r²SCAN+rVV10 gives PbTiO3 (perovskite) (film, (111) orientation, 0% biaxial strain, space group No. 8 (Cm), pseudocubic axes a ≤ b ≤ c) (remark: not checked against measurements; the cell is polar, so this may be a frozen ferroelectric's response) a polarization estimated from nominal ionic charges of 49.5 μC/cm2.
optB88-vdW//rev-vdW-DF2 gives SiClN(CH3)2/CoSi2(110) with mixed Co/Si termination (remark: the same calculation in rev-vdW-DF2 missed its lab check) an E_f vs. CH4(g), NH3(g), SiH4(g), HCl(g) and H2(g) of -0.43 eV.
ωB97X-D3(BJ) predicts that the homogeneous gas reaction in which PtCl2(CO)2 oxidatively adds Cl2 to afford PtCl4(CO)2 (remark: the path may end in a higher isomer of the product) has a ΔSr(T = 298 K, P = 1 bar) of -165.5 J/(mol K) and a ZPE contribution to the enthalpy of reaction of 4.1 kJ/mol.
r2SCAN predicts that a single Rh impurity atom in glassy SiOₓ with x = 1.75 (defect charge +1, ensemble average over cells) (remark: the glass is a bond-switching model) has a transition-state total magnetic moment for migration of 0.0 μB, a shortest interatomic distance to Rh at the migration transition state of 2.15 Å and a strain energy of the glass at the transition state of migration of 2.32 eV.
r²SCAN ΔSCF gives a Zn atom (with a share of the trapped electrons; neighbours O at 1.97, 1.99 and 2.05 Å; nearest metal Ga at 2.34 Å; 2.59 Å from the defect) at interstitial H (charge -1; as a hydroxyl; nearest metals Zn at 2.5 Å, Zn at 2.6 Å, Zn at 3.0 Å, Ga at 3.0 Å and Zn at 3.2 Å) in amorphous Ga-Zn oxide (Ga:Zn = 1:1) (remark: not checked against measurements; a learned potential made the glass; metals trap two of the electrons; without the cell's charged background, about 0.2 eV higher per unit of positive charge) a Zn 2p BE shift vs. mean Zn BE of the defect-free film of -0.06 eV.
rev-vdW-DF2 predicts that the Nb_Cu defect 5.4 Å below the Cu(100) surface has a Nb z-coordinate relative to the top atoms of the clean slab (positive towards vacuum) of -5.29 Å, an off-site displacement of Nb of 0.06 Å, a closest niobium–copper contact distance of 2.59 Å, a partial charge on Nb from Bader analysis of 0.95 e and a largest shift in a host atom's position of 0.16 Å.
r²SCAN molecular dynamics gives the recoil ejection of HCl from the surface of reconstructed amorphous SiO2 surface with free OH, with 2.8 HCl/nm² added (1.45 nm² cell at 0 K, HCl (no covalent bonds to the surface, Cl 1.35 Å under the highest atom) kicked as a whole along the outward normal) (remark: not checked against measurements; a learned potential made the glass) a minimum recoil kinetic energy needed to escape the surface of 0.693 eV and a threshold recoil energy normalized to the frozen-atom removal energy of 0.97.
HSE06 ΔSCF on r²SCAN+rVV10 geometries predicts that an N atom (in C16H40N4Ta; bonded to C and Ta) of reacted Ta(NtBu)(NEt2)3 (turned into C16H40N4Ta (with H from the slab, on O)) on monoclinic HfO2(-111) hydroxylated to 2.3 bridged and 2.3 terminal OH groups/nm² (adsorbed at a surface density of 0.57 × 10¹⁴ per cm²) (remark: not checked against measurements; other products may be lower) has a core-level N 1s binding-energy shift (relative to N bonded to C and Ta in gaseous Ta(NtBu)(NEt2)3) of -0.19 eV.
r2SCAN gives wurtzite ZnO with Na on 8.33% of the cation sites and compensating vacancies on 4.17% of the O sites (stress-free, one quasi-random Zn44Na4O46 cell) (remark: not checked against measurements) a low-frequency dielectric constant for E ⊥ c, clamped cell of 8.57 and a static dielectric constant along c at fixed strain of 9.31.
PBE0-D3(BJ)/SMD//B3LYP-D4 with no outer waters predicts that Ru(OH)4(H2O)2 + C2H5NO2 = Ru(C2H4NO2)(OH)3(H2O) + 2 H2O (aqueous) (ligand, in any protonation state: glycinate) (remark: not checked against measurements, and ωB97M-V/SMD's mean absolute error on binding constants is 9.3 log units) has a log Keq at 25 °C of 12.5.
binary-encounter-Bethe (BEB) theory on G0W0 levels//ωB97X-D3(BJ) predicts that gaseous SbCl5 (name: antimony pentachloride) (remark: not checked against measurements) has a total EI cross section (100 eV) of 19.4 Å², a total EI cross section (200 eV) of 14.9 Å², a total EI cross section (500 eV) of 8.43 Å² and a total EI cross section (1000 eV) of 5.03 Å².
r²SCAN+rVV10 predicts that a bilayer of GaSe-type Ga2SSe (S-Ga-Ga-Se from the bottom) in AbbA BccB stacking (stacking listed bottom to top, anions in uppercase) has a vertical separation between the closest atomic planes of neighboring layers of 3.249 Å, a rigid-layer shear mode frequency of 14.4 cm^-1 and a rigid-layer LBM frequency of 26.3 cm^-1.
ωB97X-V predicts that a reaction intermediate of MoOF4 + Al(C2H5)3 → MoO(C2H5)F3 + Al(C2H5)2F (ligand exchange, gas phase) (spin multiplicity 1, containing both the breaking and the forming bonds) has a Mo-F internuclear distance for the bond broken in going from reactants to products of 2.05 Å, a MBO of the Mo–F bond that breaks in the reaction of 0.42, an Al-C internuclear distance for the bond broken in going from reactants to products of 2.14 Å, a MBO of the Al–C bond that breaks in the reaction of 0.48, a Mo-C internuclear distance for the bond formed in going from reactants to products of 2.49 Å and a Mayer bond order of the Mo–C bond formed in the reaction of 0.58.
HSE06 on r²SCAN geometries gives an O atom (bonded to 1 In and 2 Ga; 1.81 Å from the defect) at interstitial H (charge -1; as a hydroxyl; nearest metals Zn at 2.4 Å, Ga at 2.5 Å, Zn at 2.6 Å, Ga at 2.6 Å and In at 3.1 Å) in amorphous InGaZnO_x (In/Ga/Zn molar ratio 1/4/1) (remark: such values missed their lab check; a learned potential made the glass; metals trap two of the electrons, and in HSE06 such forms are almost never as stable as charge +1; includes a lasting rearrangement of the glass) a ¹⁷O quadrupole coupling constant (C_Q) of -3.75 MHz.
PBEsol on r²SCAN geometries gives Ti migration by the interstitial mechanism in HfB2 (space group P6/mmm) (remark: not checked against measurements; may not be converged with the cell's size) a formation energy of the highest transition state for Ti migration, referenced to bulk Ti of 13.00 eV.
RPBE on rescaled r²SCAN geometries predicts that a freestanding 4.09 nm (110) film of WSi2 (space group I4/mmm) (18-layer slab) has an electronic density of states at the Fermi energy, N(EF) of 0.220 states/(eV atom).